Calculations on the (0001) hexagonal diamond Sn surface (P6_3/mmc, No. 194) (slab thickness 15.1 Å, H-passivated) with r2SCAN yield an electron affinity of 4.48 eV.